Relaxed structures from a DFT study of CH2 adsorbed on Ru(0001) precovered with 5.9 CH3 per nm²

They can include metastable forms and reference structures, such as a clean host or a free molecule. Learned potentials proposed many of the starting structures, and made any amorphous part.

A slab (C7H20Ru64), relaxed in rev-vdW-DF2 with the first 32 atoms held:
91
Lattice="10.8425 0 0 -5.4212 9.3898 0 0 0 22.5" pbc="T T F"
Ru 0 1.565 6
Ru 2.711 1.565 6
Ru 5.421 1.565 6
Ru 8.132 1.565 6
Ru -1.355 3.912 6
Ru 1.355 3.912 6
Ru 4.066 3.912 6
Ru 6.777 3.912 6
Ru -2.711 6.26 6
Ru 0 6.26 6
Ru 2.711 6.26 6
Ru 5.421 6.26 6
Ru -4.066 8.607 6
Ru -1.355 8.607 6
Ru 1.355 8.607 6
Ru 4.066 8.607 6
Ru 1.355 0.783 8.138
Ru 4.066 0.783 8.138
Ru 6.777 0.783 8.138
Ru 9.487 0.783 8.138
Ru 0 3.13 8.138
Ru 2.711 3.13 8.138
Ru 5.421 3.13 8.138
Ru 8.132 3.13 8.138
Ru -1.355 5.477 8.138
Ru 1.355 5.477 8.138
Ru 4.066 5.477 8.138
Ru 6.777 5.477 8.138
Ru -2.711 7.825 8.138
Ru 0 7.825 8.138
Ru 2.711 7.825 8.138
Ru 5.421 7.825 8.138
Ru -1.353 3.907 10.25
Ru 2.714 6.255 10.211
Ru 0.016 1.571 10.269
Ru 2.718 1.57 10.277
Ru 5.423 1.557 10.271
Ru 8.129 1.575 10.262
Ru 1.371 3.907 10.269
Ru 4.061 3.919 10.277
Ru 6.788 3.896 10.26
Ru -2.694 6.262 10.266
Ru 0.009 6.266 10.267
Ru 5.401 6.267 10.283
Ru -4.061 8.602 10.252
Ru -1.341 8.598 10.28
Ru 1.367 8.592 10.276
Ru 4.066 8.579 10.278
Ru 1.371 0.737 12.323
Ru 4.071 0.785 12.309
Ru 6.796 0.766 12.332
Ru 9.477 0.769 12.309
Ru 5.417 3.147 12.326
Ru -0.02 3.162 12.332
Ru 8.173 3.152 12.34
Ru -1.334 5.441 12.328
Ru 1.375 5.49 12.323
Ru 6.76 5.471 12.308
Ru -2.74 7.851 12.325
Ru 2.689 3.068 12.383
Ru 4.138 5.438 12.445
Ru -0.053 7.829 12.383
Ru 2.716 7.905 12.443
Ru 5.476 7.855 12.357
C 2.77 6.292 13.73
H 1.718 5.693 14.042
C 8.163 0.011 14.068
C -1.343 3.913 14.066
C 5.448 4.714 14.068
C -4.076 8.595 14.095
H 7.26 0.67 14.316
H 9.069 0.682 14.288
H 5.567 3.604 14.315
H 6.481 5.163 14.289
H 1.34 0.234 14.526
C 2.698 2.735 14.509
H -0.458 3.395 14.512
H 8.592 3.393 14.479
H -1.353 4.945 14.499
C -0.352 8.027 14.506
H -3.194 8.071 14.531
H 5.862 8.08 14.515
H 3.438 1.978 14.828
H 3.072 6.471 14.78
H -0.655 9.042 14.82
H 1.713 2.431 14.895
H 4.822 5.095 14.891
H -1.097 7.315 14.894
H 2.76 8.67 14.891
H 2.969 3.697 14.971
H 0.62 7.798 14.973

A slab (C7H20Ru64), relaxed in rev-vdW-DF2 with the first 32 atoms held:
91
Lattice="10.8425 0 0 -5.4212 9.3898 0 0 0 22.5" pbc="T T F"
Ru 0 1.565 6
Ru 2.711 1.565 6
Ru 5.421 1.565 6
Ru 8.132 1.565 6
Ru -1.355 3.912 6
Ru 1.355 3.912 6
Ru 4.066 3.912 6
Ru 6.777 3.912 6
Ru -2.711 6.26 6
Ru 0 6.26 6
Ru 2.711 6.26 6
Ru 5.421 6.26 6
Ru -4.066 8.607 6
Ru -1.355 8.607 6
Ru 1.355 8.607 6
Ru 4.066 8.607 6
Ru 1.355 0.783 8.138
Ru 4.066 0.783 8.138
Ru 6.777 0.783 8.138
Ru 9.487 0.783 8.138
Ru 0 3.13 8.138
Ru 2.711 3.13 8.138
Ru 5.421 3.13 8.138
Ru 8.132 3.13 8.138
Ru -1.355 5.477 8.138
Ru 1.355 5.477 8.138
Ru 4.066 5.477 8.138
Ru 6.777 5.477 8.138
Ru -2.711 7.825 8.138
Ru 0 7.825 8.138
Ru 2.711 7.825 8.138
Ru 5.421 7.825 8.138
Ru 2.729 6.252 10.225
Ru 0.018 1.56 10.278
Ru 2.708 1.552 10.266
Ru 5.429 1.561 10.269
Ru 8.129 1.576 10.27
Ru -1.355 3.909 10.255
Ru 1.352 3.905 10.264
Ru 4.079 3.919 10.262
Ru 6.782 3.901 10.253
Ru -2.697 6.256 10.262
Ru 0.007 6.274 10.278
Ru 5.415 6.256 10.264
Ru -4.055 8.619 10.266
Ru -1.343 8.603 10.268
Ru 1.36 8.586 10.281
Ru 4.062 8.594 10.269
Ru 4.072 0.823 12.324
Ru 6.797 0.763 12.328
Ru 9.477 0.768 12.309
Ru 2.747 3.104 12.321
Ru 5.386 3.138 12.34
Ru -0.032 3.152 12.334
Ru 8.151 3.164 12.341
Ru -1.337 5.444 12.336
Ru 1.368 5.488 12.324
Ru 6.752 5.507 12.326
Ru -2.739 7.803 12.314
Ru 5.475 7.803 12.332
Ru 1.333 0.798 12.382
Ru 4.066 5.478 12.364
Ru -0.057 7.826 12.398
Ru 2.716 7.892 12.459
C 2.81 6.253 13.765
C 4.091 2.379 14.05
C 8.129 0.009 14.077
C -1.364 3.914 14.069
H 1.771 5.704 14.081
C 6.762 7.003 14.051
H 7.216 0.664 14.306
H 9.018 0.678 14.32
C 1.203 0.876 14.529
H 4.088 1.35 14.487
H 3.201 2.906 14.479
H 4.99 2.901 14.475
H -0.489 3.385 14.518
H 8.559 3.397 14.463
H -1.371 4.937 14.521
H 6.76 5.959 14.466
H -3.189 7.52 14.483
H 5.866 7.506 14.496
C -0.253 7.836 14.547
H 3.181 6.418 14.794
H 0.309 0.365 14.916
H 2.091 0.371 14.944
H 1.193 1.911 14.904
H -1.096 7.232 14.915
H 2.694 8.659 14.893
H -0.373 8.858 14.938
H 0.673 7.411 14.964

A slab (C7H20Ru64), relaxed in rev-vdW-DF2 with the first 32 atoms held:
91
Lattice="10.8425 0 0 -5.4212 9.3898 0 0 0 22.5" pbc="T T F"
Ru 0 1.565 6
Ru 2.711 1.565 6
Ru 5.421 1.565 6
Ru 8.132 1.565 6
Ru -1.355 3.912 6
Ru 1.355 3.912 6
Ru 4.066 3.912 6
Ru 6.777 3.912 6
Ru -2.711 6.26 6
Ru 0 6.26 6
Ru 2.711 6.26 6
Ru 5.421 6.26 6
Ru -4.066 8.607 6
Ru -1.355 8.607 6
Ru 1.355 8.607 6
Ru 4.066 8.607 6
Ru 1.355 0.783 8.138
Ru 4.066 0.783 8.138
Ru 6.777 0.783 8.138
Ru 9.487 0.783 8.138
Ru 0 3.13 8.138
Ru 2.711 3.13 8.138
Ru 5.421 3.13 8.138
Ru 8.132 3.13 8.138
Ru -1.355 5.477 8.138
Ru 1.355 5.477 8.138
Ru 4.066 5.477 8.138
Ru 6.777 5.477 8.138
Ru -2.711 7.825 8.138
Ru 0 7.825 8.138
Ru 2.711 7.825 8.138
Ru 5.421 7.825 8.138
Ru 5.427 1.57 10.25
Ru 1.352 3.91 10.246
Ru 5.421 6.26 10.216
Ru 1.354 8.6 10.248
Ru 0.003 1.561 10.27
Ru 2.711 1.562 10.277
Ru 8.132 1.561 10.263
Ru -1.347 3.886 10.258
Ru 4.081 3.913 10.274
Ru 6.776 3.923 10.26
Ru -2.736 6.267 10.285
Ru 0.017 6.266 10.274
Ru 2.708 6.256 10.27
Ru -4.073 8.583 10.299
Ru -1.334 8.604 10.28
Ru 4.095 8.585 10.283
Ru 1.345 0.75 12.345
Ru 6.809 0.748 12.31
Ru 4.098 0.818 12.322
Ru 9.444 0.773 12.319
Ru 0.025 3.13 12.336
Ru 8.11 3.142 12.32
Ru 2.668 3.172 12.319
Ru -1.372 5.445 12.282
Ru 1.363 5.452 12.343
Ru 4.074 5.484 12.333
Ru -2.636 7.848 12.346
Ru 2.68 7.852 12.335
Ru 5.382 3.056 12.356
Ru 6.829 5.423 12.448
Ru -0.047 7.806 12.361
Ru 5.461 7.891 12.51
C 5.447 6.25 13.752
H 4.362 5.67 14.05
C 1.304 3.921 14.063
C 8.097 4.626 14.083
C 2.604 9.387 14.054
H 1.213 0.61 14.286
C 4.79 2.215 14.264
H 8.21 3.503 14.298
H -1.732 5.054 14.34
C -1.001 7.757 14.298
C -4.74 8.97 14.289
H 4.172 1.267 14.361
H 0.371 3.419 14.448
H -2.129 7.734 14.404
H 2.674 8.332 14.444
H 7.115 0.432 14.529
H 8.891 0.56 14.478
H 1.28 4.971 14.467
H 2.153 3.413 14.567
H 5.715 2.012 14.826
H 4.199 2.969 14.807
H 5.752 6.371 14.807
H -0.661 6.858 14.834
H 7.43 4.969 14.89
H -4.045 8.339 14.863
H -0.683 8.652 14.856
H 5.22 9.168 14.915

A slab (C7H20Ru64), relaxed in rev-vdW-DF2 with the first 32 atoms held:
91
Lattice="10.8425 0 0 -5.4212 9.3898 0 0 0 22.5" pbc="T T F"
Ru 0 1.565 6
Ru 2.711 1.565 6
Ru 5.421 1.565 6
Ru 8.132 1.565 6
Ru -1.355 3.912 6
Ru 1.355 3.912 6
Ru 4.066 3.912 6
Ru 6.777 3.912 6
Ru -2.711 6.26 6
Ru 0 6.26 6
Ru 2.711 6.26 6
Ru 5.421 6.26 6
Ru -4.066 8.607 6
Ru -1.355 8.607 6
Ru 1.355 8.607 6
Ru 4.066 8.607 6
Ru 1.355 0.783 8.138
Ru 4.066 0.783 8.138
Ru 6.777 0.783 8.138
Ru 9.487 0.783 8.138
Ru 0 3.13 8.138
Ru 2.711 3.13 8.138
Ru 5.421 3.13 8.138
Ru 8.132 3.13 8.138
Ru -1.355 5.477 8.138
Ru 1.355 5.477 8.138
Ru 4.066 5.477 8.138
Ru 6.777 5.477 8.138
Ru -2.711 7.825 8.138
Ru 0 7.825 8.138
Ru 2.711 7.825 8.138
Ru 5.421 7.825 8.138
Ru 5.419 6.26 10.213
Ru -1.341 8.601 10.246
Ru 0.002 1.567 10.267
Ru 2.722 1.568 10.28
Ru 5.423 1.569 10.257
Ru 8.134 1.563 10.265
Ru -1.34 3.895 10.26
Ru 1.358 3.909 10.251
Ru 4.083 3.908 10.277
Ru 6.769 3.916 10.276
Ru -2.732 6.264 10.279
Ru 0.02 6.257 10.27
Ru 2.711 6.258 10.269
Ru -4.076 8.583 10.28
Ru 1.358 8.599 10.265
Ru 4.092 8.592 10.283
Ru 4.084 0.735 12.323
Ru 1.348 0.753 12.333
Ru 6.807 0.768 12.309
Ru 9.442 0.78 12.325
Ru 0.036 3.136 12.342
Ru 2.695 3.16 12.337
Ru 8.132 3.161 12.321
Ru -1.372 5.467 12.305
Ru 1.369 5.452 12.346
Ru 4.082 5.491 12.323
Ru -0.019 7.825 12.332
Ru -2.641 7.854 12.334
Ru 2.693 7.863 12.338
Ru 5.394 3.073 12.389
Ru 6.836 5.437 12.442
Ru 5.463 7.904 12.5
C 5.452 6.275 13.743
H 4.362 5.726 14.039
C 8.033 0.023 14.06
C 1.368 3.908 14.054
C -2.684 4.695 14.065
C -1.267 8.57 14.082
H 1.213 0.614 14.273
H 8.288 3.586 14.312
H -1.666 5.157 14.307
C -4.76 8.984 14.282
H 4.152 0.207 14.518
H 7.107 0.476 14.494
H 8.882 0.595 14.502
C 5.298 2.892 14.537
H 0.461 3.389 14.471
H 2.255 3.404 14.514
H 1.352 4.953 14.47
H -0.335 8.066 14.464
H 2.668 8.368 14.472
H -2.111 8.018 14.552
H 5.765 6.384 14.798
H 4.413 2.339 14.891
H 6.194 2.39 14.934
H 7.498 5.062 14.866
H -4.08 8.346 14.864
H 5.201 9.2 14.902
H 5.255 3.906 14.96

A slab (C7H20Ru64), relaxed in rev-vdW-DF2 with the first 32 atoms held:
91
Lattice="10.8425 0 0 -5.4212 9.3898 0 0 0 22.5" pbc="T T F"
Ru 0 1.565 6
Ru 2.711 1.565 6
Ru 5.421 1.565 6
Ru 8.132 1.565 6
Ru -1.355 3.912 6
Ru 1.355 3.912 6
Ru 4.066 3.912 6
Ru 6.777 3.912 6
Ru -2.711 6.26 6
Ru 0 6.26 6
Ru 2.711 6.26 6
Ru 5.421 6.26 6
Ru -4.066 8.607 6
Ru -1.355 8.607 6
Ru 1.355 8.607 6
Ru 4.066 8.607 6
Ru 1.355 0.783 8.138
Ru 4.066 0.783 8.138
Ru 6.777 0.783 8.138
Ru 9.487 0.783 8.138
Ru 0 3.13 8.138
Ru 2.711 3.13 8.138
Ru 5.421 3.13 8.138
Ru 8.132 3.13 8.138
Ru -1.355 5.477 8.138
Ru 1.355 5.477 8.138
Ru 4.066 5.477 8.138
Ru 6.777 5.477 8.138
Ru -2.711 7.825 8.138
Ru 0 7.825 8.138
Ru 2.711 7.825 8.138
Ru 5.421 7.825 8.138
Ru 6.782 3.905 10.245
Ru 2.722 6.251 10.226
Ru 0.017 1.561 10.287
Ru 2.704 1.553 10.261
Ru 5.429 1.562 10.264
Ru 8.128 1.57 10.266
Ru -1.356 3.905 10.252
Ru 1.343 3.907 10.267
Ru 4.074 3.923 10.255
Ru -2.711 6.255 10.271
Ru 0.011 6.272 10.273
Ru 5.43 6.251 10.269
Ru -4.056 8.615 10.28
Ru -1.34 8.607 10.261
Ru 1.369 8.593 10.262
Ru 4.069 8.59 10.291
Ru 6.783 0.764 12.326
Ru 9.472 0.774 12.314
Ru 4.073 0.852 12.318
Ru 2.73 3.106 12.315
Ru 5.386 3.148 12.326
Ru -0.036 3.156 12.343
Ru 8.137 3.166 12.335
Ru -1.353 5.432 12.32
Ru 1.345 5.487 12.334
Ru 5.458 7.783 12.348
Ru -2.657 7.856 12.319
Ru 1.335 0.777 12.387
Ru 4.039 5.483 12.359
Ru 6.73 5.514 12.358
Ru -0.076 7.828 12.363
Ru 2.696 7.903 12.459
C 2.761 6.265 13.758
C 4.077 2.393 14.047
C -1.41 3.886 14.069
H 1.7 5.758 14.09
C 2.665 9.383 14.083
H 7.175 0.664 14.295
H 8.979 0.658 14.323
C 6.163 6.415 14.251
H 5.663 7.44 14.346
C -1.098 7.802 14.27
H 3.178 2.93 14.45
H 8.513 3.347 14.44
H -2.224 7.891 14.365
C 1.187 0.781 14.538
H 4.081 1.389 14.53
H 4.972 2.941 14.453
H -0.534 3.345 14.509
H -1.441 4.887 14.551
H 5.468 5.736 14.768
H 3.154 6.413 14.781
H -3.759 6.521 14.846
H -0.835 6.89 14.827
H -0.72 8.679 14.821
H 0.294 0.26 14.914
H 1.161 1.817 14.912
H 2.637 8.66 14.914
H 2.072 0.283 14.965

A slab (C6H18Ru64), relaxed in rev-vdW-DF2 with the first 32 atoms held:
88
Lattice="10.8425 0 0 -5.4212 9.3898 0 0 0 22.5" pbc="T T F"
Ru 0 1.565 6
Ru 2.711 1.565 6
Ru 5.421 1.565 6
Ru 8.132 1.565 6
Ru -1.355 3.912 6
Ru 1.355 3.912 6
Ru 4.066 3.912 6
Ru 6.777 3.912 6
Ru -2.711 6.26 6
Ru 0 6.26 6
Ru 2.711 6.26 6
Ru 5.421 6.26 6
Ru -4.066 8.607 6
Ru -1.355 8.607 6
Ru 1.355 8.607 6
Ru 4.066 8.607 6
Ru 1.355 0.783 8.138
Ru 4.066 0.783 8.138
Ru 6.777 0.783 8.138
Ru 9.487 0.783 8.138
Ru 0 3.13 8.138
Ru 2.711 3.13 8.138
Ru 5.421 3.13 8.138
Ru 8.132 3.13 8.138
Ru -1.355 5.477 8.138
Ru 1.355 5.477 8.138
Ru 4.066 5.477 8.138
Ru 6.777 5.477 8.138
Ru -2.711 7.825 8.138
Ru 0 7.825 8.138
Ru 2.711 7.825 8.138
Ru 5.421 7.825 8.138
Ru 5.41 6.253 10.249
Ru -1.344 8.603 10.246
Ru 0.004 1.568 10.273
Ru 2.717 1.566 10.28
Ru 5.421 1.572 10.255
Ru 8.132 1.565 10.26
Ru -1.341 3.9 10.266
Ru 1.356 3.912 10.255
Ru 4.083 3.906 10.275
Ru 6.777 3.901 10.263
Ru -2.711 6.263 10.261
Ru 0.023 6.261 10.263
Ru 2.721 6.254 10.279
Ru -4.075 8.591 10.267
Ru 1.362 8.6 10.264
Ru 4.084 8.594 10.278
Ru 1.342 0.732 12.342
Ru 4.08 0.738 12.328
Ru 6.804 0.774 12.318
Ru 9.435 0.789 12.321
Ru 2.691 3.163 12.339
Ru 8.145 3.185 12.331
Ru -1.385 5.455 12.312
Ru 4.076 5.501 12.32
Ru 6.797 5.468 12.322
Ru -2.657 7.849 12.325
Ru -0.019 7.828 12.336
Ru 2.718 7.855 12.349
Ru 0.027 3.139 12.355
Ru 5.388 3.125 12.372
Ru 1.365 5.452 12.355
Ru 5.458 7.853 12.382
C -2.692 4.717 14.041
C 8.052 0.052 14.054
C 1.347 3.91 14.063
C -1.262 8.601 14.077
H 1.153 0.401 14.334
C -4.803 8.777 14.256
H 4.165 0.248 14.5
H 7.128 0.52 14.484
H 8.905 0.622 14.496
C 5.157 3.199 14.509
H 0.435 3.39 14.472
H 2.225 3.404 14.531
H 8.154 3.684 14.479
H 1.324 4.952 14.482
H -1.808 5.244 14.486
H 7.237 5.226 14.452
H -0.335 8.1 14.469
H 2.68 8.399 14.471
H -2.113 8.068 14.555
H 4.951 4.229 14.849
H -4.136 8.085 14.791
H 4.347 2.551 14.878
H 5.131 8.919 14.857
H 6.1 2.862 14.968
